DFT results

a vacancy of O at the 180° domain wall on (010) in polar orthorhombic (Pca21) HfO2, with the tetragonal pattern reversed and the polar layers in register, which is locally Pbca, at -2% biaxial strain across the polar axis, charge +2, defect at (0.25, 0.75, 0.25) of the non-polar parent's cell, 3-fold O site, one defect per 52 Å² of wall, wall moving with oxygen crossing the cation plane
functional: LDA on r2SCAN+rVV10 geometries
remark: not checked against measurements
pristine-wall migration barrier for the same area of wall: 0.775 eV

the reaction SiH3CH3* → SiH2CH3* + H* on Si-terminated tetragonal MoSi2(112) precovered with 16.9 F per nm², 1.24 nm² cell
functional: harmonic transition-state theory on RPBE//rev-vdW-DF2
remark: the surface itself rearranges; the layer has a lower arrangement that the search missed; the layer rearranges into a higher form than its reference, and a lower one may exist; may include a further rebuilding of the surface; only an estimate, as no saddle converged; the reactant is unbound in this method, so this means little
log10(kf/s⁻¹) at 200 °C: -10.6
log10(kf/s⁻¹) at 300 °C: -6.9
log10(kf/s⁻¹) at 400 °C: -4.2

ordered Hf0.5Zr0.5O2 (Pc), V_O–Y_Zr center, on the O site with 1 Hf + 2 Zr neighbours at a mean 2.11 Å, net spin 1 μB at charge 0 and 0 μB at charge -1, in a metastable form at charge -1
functional: hybrid DFT (HSE06)
remark: the pair isn't bound at some charges; the host also self-traps holes; such values missed their lab check
emission bandwidth at 0 K for hole capture by a center of charge -1: 0.49 eV

otherwise pristine Si(001)(2×1), reaction I* + H* → HI(g) (recombinative desorption) at neighbouring atoms of two dimers in one row (Si-I and Ge-H), 2.36 nm² cell
functional: r2SCAN+rVV10
remark: a state with two lone dangling bonds may have a lower, spin-polarized form
Δμ⊥ per cell after the step vs. the surface before it (positive outward, any gas product removed): 0.00 e Å

a-In–Ga–Zn–O with cation ratio In:Ga:Zn = 2:3:1, O atom (bonded to 2 In and 1 Ga; 2.95 Å from the defect) at an O vacancy holding two H (charge +2; as one H on metal and a hydroxyl; the missing O was bonded to 1 In and 2 Ga; nearest metals Ga at 1.9 Å, In at 2.1 Å, Ga at 2.5 Å, In at 3.1 Å and Ga at 3.5 Å)
functional: LAK on r2SCAN geometries
remark: such values missed their lab check; a learned potential made the glass
C_Q(¹⁷O): 4.93 MHz

zircon-type ZrSiO4, P_Si–N_O center, charge -1, spin 1/2, about C1 symmetry, nucleus: O with 1 P at 1.55 Å and 2 Zr at 2.25 to 2.27 Å, 2.27 Å from the atom with the most spin
functional: hybrid DFT (HSE06)
remark: this charge is never the stable one
¹⁷O HFC principal value Aii (lowest in magnitude): 3.95 MHz
¹⁷O A-tensor eigenvalue of intermediate magnitude: 7.06 MHz
principal component of A(¹⁷O) with the largest absolute value: 7.87 MHz
core-polarization contribution to the ¹⁷O isotropic hyperfine coupling constant: 0.30 MHz

dissociation of adsorbed CH3Cl into adsorbed CH3 and Cl on the Hf/N-terminated HfN(100) surface
functional: optB88-vdW//rev-vdW-DF2
remark: the same calculation in rev-vdW-DF2 missed its lab check
activation energy (Ea) relative to the adsorbed reactant state: 0.07 eV
saddle-point energy with respect to the gaseous reactant: -0.58 eV

amorphous Ga-Zn mixed oxide with a molar Ga-to-Zn ratio of 2:1, O atom (of a hydroxyl; neighbours Zn at 1.93 Å (which has 4 O), Ga at 1.94 Å (6 O); H at 0.973 Å; 0.97 Å from the defect) at interstitial H (charge -1; as a hydroxyl; nearest metals Zn at 2.3 Å, Ga at 2.4 Å, Zn at 2.9 Å, Ga at 2.9 Å and Ga at 3.1 Å)
functional: HSE06 on r2SCAN geometries
remark: such values missed their lab check; a learned potential made the glass; metals trap two of the electrons; includes a lasting rearrangement of the glass; the sign means little, as η is near 1
C_Q(¹⁷O): 6.25 MHz
quadrupole asymmetry parameter η: 0.94